Computed values

According to r²SCAN, the (101̄0) face of RuCuZn₂ [R3̄m] (film thickness 7.7 Å) has a mean nearest-neighbour distance of 2.518 Å, a slab thickness d between the centres of the outermost atoms of 6.965 Å and a minimum distance between any two atoms of 2.442 Å.
According to SevenNet-l3i5 (machine-learned potential), Mn₃Co [P4/mmm] (remark: doubtful: it relaxed to a cell whose proportions differ from the given one's by over 8%) has a C11 of 272.0 GPa, a C12 of 319.0 GPa, a C13 of 257.6 GPa, a C33 of 435.5 GPa and a C44 of 160.2 GPa.
At the r2SCAN+D3(BJ) level, a vanadium substitutional on Zr in ZrBr₂I₂ [P1̄] (substitution level 1/6) shows a calculated largest E_g near the Fermi energy of 0.820 eV and a calculated energy gap between occupied and unoccupied states of 0.646 eV.
According to MGGAC, the (0001) face of YbAl₂Ge₂ [P3̄m1] (film thickness 13.5 Å) (remark: 4f levels left out) has an electron affinity of 4.24 eV.
According to r2SCAN+D3(BJ)-ATM, a Bi substitutional on Te (Bi_Te) (next to 3 Hg and 1 Zn) in MgHg₂ZnTe₄ [R3m] (substitution level 1/16) (remark: doubtful: the moment doesn't fit the electron count, so bands are partly filled on this k-mesh) has a net spin magnetisation per cell of 0.556 Bohr magnetons and a largest atomic spin magnetic moment of 0.105 Bohr magnetons.
According to r²SCAN, the (100) face of IrCoNi₂Al₄ [I4mm] (film thickness 6.0 Å) has a surface energy per unit area of 2.02 J/m^2.
According to PET-OMat-S+D3(BJ) (machine-learned potential), a neutral Zr-on-Sn antisite in Hf2ZrSn2Se10 [P-3m1] (45-atom cell, from the pure elements) has a formation enthalpy of -2.32 eV.
According to r²SCAN, neutral interstitial H (Hᵢ) in IrCoGa₂ [Fm3̄m] (32-atom host supercell) (remark: doubtful) has a net spin magnetisation per cell of 7.767 Bohr magnetons.